Calculated properties

With DFT (r2SCAN), we obtain for brownmillerite Sr$_{2}$MnGaO$_{5}$ a lowest spin-wave speed c$_{min}$ of 9.7 km s⁻¹.